{"formula": "V₂CN", "sg": "P6̄m2", "xc": "vdW-DF2", "volume [Å³ per atom]": 11.1}
{"formula": "wurtzite ZnO", "sg": "P63mc", "case": "+3.6% biaxial strain in the (0001) plane", "xc": "WC", "mean electron mass [electron masses]": 0.13, "experimental value": "unstrained ZnO (wurtzite, P63mc): electron mass = 0.27 m_e"}